r2SCAN meta-GGA predicts that Y3RhPt2ZnIn2 (Amm2) has a wavelength (dip in reflectance) of 560 nm and a reflectance (dip in reflectance) of 40 %.
r2SCAN meta-GGA predicts that cubic Hg₂O₇Os₂ (Fd3̄m) has a mean Bader basin volume (Hg) of 17.9 Å³, a mean Bader basin volume (Os) of 10.6 Å³ and a mean Bader basin volume (O) of 11.3 Å³.
r2SCAN meta-GGA gives tetragonal Cu₂O₄Zn (I4₁/amd) a r2SCAN gap without the coupling of 0.66 eV.
r2SCAN meta-GGA gives hexagonal In₃La₃PtRh₂ (P6̄2m) an electrons per atom (filled shells, La 5d) of 2.1, a band centre from the Fermi level (filled shells, La 5d) of -2.29 eV, an electrons per atom (filled shells, La 4f) of 0.2, a band centre from the Fermi level (filled shells, La 4f) of -1.60 eV, an electrons per atom (filled shells, Rh 4d) of 8.4 and a band centre from the Fermi level (filled shells, Rh 4d) of -2.09 eV.
r2SCAN+U gives tetragonal CrO₆SnSr₂ (P4/mmm) a volume of 12 Å³ per atom.
r2SCAN+rVV10 predicts that tetragonal Cl₅FNbRb₂ (I4mm) has a Neel temperature of 7.2 K, a mean field temperature of 17 K, a Curie Weiss temperature of -17 K, a magnon bandwidth of 9.1 meV and a fastest magnon speed of 6.9 km/s.
r2SCAN meta-GGA gives rhombohedral Ga₃Na₃O₈Pt (R3̄m) a mean Bader basin volume (Na) of 7.9 Å³, a mean Bader basin volume (Pt) of 12.6 Å³, a mean Bader basin volume (Ga) of 7.3 Å³ and a mean Bader basin volume (O) of 13.5 Å³.
r2SCAN meta-GGA predicts that hexagonal BeLa₃S₇Ti (P6₃) has a formation energy of -2.1 eV per atom.
r2SCAN meta-GGA gives hexagonal Au₃La₅ (P6₃/mcm) a states at the Fermi level of 0.96 per eV per atom.
HSE06 hybrid DFT gives tetragonal Fe₂La₃N₃P₂ (I4/mmm) a calculated band gap of 0.0 eV.
r2SCAN+U shifted to the HSE06 gap predicts that cubic In₂O₇V₂ (Fd3̄m) has a refractive index at long wavelengths of 2.42, an electronic permittivity of 5.84, a refractive index at 589 nm of 2.59, an onset of direct absorption at 1 per μm of 2.62 eV, a calculated onset above band gap of 0.64 eV and an onset of direct absorption at 10 per μm of 2.81 eV.
r2SCAN shifted to the HSE06 gap gives orthorhombic Dy₃GaO₆ (Cmc2₁) (remark: 4f levels left out) an onset of direct absorption at 1 per μm of 5.56 eV, a calculated onset above band gap of 0.24 eV, an onset of direct absorption at 10 per μm of 6.24 eV, a direct absorption at 589 nm of 0.00 per μm and an efficiency of an ideal solar cell 0.5 μm thick by direct absorption of 0.0 %.
r2SCAN meta-GGA predicts that cubic CuGaIrZn (F4̄3m) has an electrons per atom (filled shells, Ir 5d) of 8.4, a band centre from the Fermi level (filled shells, Ir 5d) of -2.99 eV, an electrons per atom (filled shells, Cu 3d) of 9.8, a band centre from the Fermi level (filled shells, Cu 3d) of -3.55 eV, an electrons per atom (filled shells, Zn 3d) of 10 and a band centre from the Fermi level (filled shells, Zn 3d) of -7.80 eV.
r2SCAN+rVV10 gives triclinic C₄H₁₂O₁₄P₂Zn (P1̄) a field gradient Vzz (Zn) of -2.23 ×10²¹ V/m², a field gradient's asymmetry (Zn) of 0.77, a quadrupole coupling size (Zn) of 6.59 MHz, a highest NQR line (Zn) of 1.81 MHz, a field gradient Vzz (P) of -4.94 ×10²¹ V/m² and a field gradient's asymmetry (P) of 0.83.
r2SCAN shifted to the HSE06 gap+SOC gives CeThN2Te (I4mm) a refractive index at long wavelengths of 3.16, an electronic permittivity of 9.97, a refractive index at 589 nm of 3.70, a birefringence at long wavelengths of 0.238, a birefringence at 589 nm of 0.055 and an onset of direct absorption at 1 per μm of 1.42 eV.
HSE06 hybrid DFT gives tetragonal As₂CaCrCu (I4̄m2) a calculated band gap of 0.0 eV.
r2SCAN meta-GGA gives NiZnSi (P4/nmm) a mean Bader charge (Ni) of -0.40 e, a mean Bader charge (Zn) of 0.36 e and a mean Bader charge (Si) of 0.03 e.
r2SCAN meta-GGA gives rhombohedral MnNa₄S₈Sn₃ (R3̄m) an electrons per atom (filled shells, Mn 3d) of 5.3, a band centre from the Fermi level (filled shells, Mn 3d) of -3.26 eV, an electrons per atom (filled shells, Sn 5s) of 1.4, a band centre from the Fermi level (filled shells, Sn 5s) of -7.58 eV, an electrons per atom (filled shells, Sn 5p) of 1.9 and an electrons per atom (filled shells, S 3p) of 4.9.
r2SCAN meta-GGA predicts that Li6Ir2Ge (R-3m) has an absorption of a small sphere in water (400 to 700 nm) of 15 μm²/μm³ and an absorption of a small sphere in water (700 to 1350 nm) of 3.6 μm²/μm³.
r2SCAN shifted to the HSE06 gap predicts that chalcopyrite BeGeN₂ has an onset of direct absorption at 1 per μm of 4.76 eV, a calculated onset above band gap of 0.30 eV, an onset of direct absorption at 10 per μm of 5.49 eV, a direct absorption at 589 nm of 0.00 per μm and an efficiency of an ideal solar cell 0.5 μm thick by direct absorption of 0.0 %.
HSE06 hybrid DFT predicts that TlBiVI6 (P312) has a sizes of the largest moments within atomic spheres (V) of 2.69 μB.
r2SCAN meta-GGA gives monoclinic Au₆MgZr (C2/m) an interband ε2 (3 eV) of 15 and an interband ε2 (5 eV) of 7.1.
r2SCAN meta-GGA gives orthorhombic Ca₅Sr (Pmmn) a mean Bader charge (Sr) of 0.83 e and a mean Bader charge (Ca) of -0.15 e.
r2SCAN meta-GGA predicts that tetragonal Ga₂In₃ (P4/mbm) has a colour CIELAB (L*) of 95, a colour CIELAB (a*) of 0.00, a colour CIELAB (b*) of 0.00 and a colour CIELAB (C*) of 0.00.
r2SCAN meta-GGA predicts that tetragonal BNiRu₂Zr (P4/mmm) has a volume of 13 Å³ per atom.
r2SCAN+rVV10 predicts that rhombohedral Ba₃InLaSe₆ (R3̄c) has a mean Bader charge (Ba) of 1.46 e, a mean Bader charge (La) of 1.81 e, a mean Bader charge (In) of 1.20 e and a mean Bader charge (Se) of -1.23 e.
r2SCAN+U gives cubic CaF₆U (Fm3̄m) an electron density of states mass of 24 m_e, an effective density of conduction states at 300 K of 3e+21 per cm³, a distance to the next conduction band of its spin of 0.00 eV, a distance to the conduction bottom of the other spin of 0.63 eV, a hole density of states mass of 21 m_e and an effective density of valence states at 300 K of 2.4e+21 per cm³.
r2SCAN+rVV10 predicts that orthorhombic BaKPS₄ (Pnma) has a bulk over shear modulus of 2.12, a longitudinal sound speed of 3.40 km/s, a transverse sound speed of 1.83 km/s, a mean sound speed of 2.04 km/s, a Debye temperature of 202 K and a minimum lattice thermal conductivity of 0.43 W/(m K).
r2SCAN+rVV10 shifted to the HSE06 gap predicts that monoclinic BiCeK₂Se₄ (P2/m) has a refractive index at 589 nm (nearly perpendicular to the ab plane) of 2.31, a refractive index at 589 nm (at 3° from a) of 2.50 and a refractive index at 589 nm (along b) of 2.54.
r2SCAN+U gives tetragonal Cu₂La₂O₆Sr (I4/mmm) a nearest neighbours (Cu–O) of 1.93 Å, a nearest neighbours (La–O) of 2.32 Å and a nearest neighbours (Sr–O) of 2.60 Å.
r2SCAN meta-GGA predicts that TiMnRhGe (F-43m) has an electron density of states mass of 5.8 m_e, an effective density of conduction states at 300 K of 3.5e+20 per cm³, a distance to the next conduction band of 0.04 eV, a hole mass of 0.41 m_e, a hole density of states mass of 0.80 m_e and an effective density of valence states at 300 K of 1.8e+19 per cm³.
r2SCAN+rVV10 shifted to the HSE06 gap predicts that monoclinic Bi₂Cs₂In₂O (C2/m) has a calculated onset above band gap of 0.13 eV, an onset of direct absorption at 10 per μm of 1.81 eV, a direct absorption at 589 nm of 22 per μm and an efficiency of an ideal solar cell 0.5 μm thick by direct absorption of 25.5 %.